First-principles data

## InGa4P5 (space group R3m), (11-20) surface, 3.9 Å film
r²SCAN results
electron affinity χ: 3.63 eV

## tetragonal SnAg2Au9 (space group P4/mmm)
GGA-PBEsol results
near-Fermi-level density of states (DOS, window half-width ≈ 0.4 eV): 0.342 states/eV per atom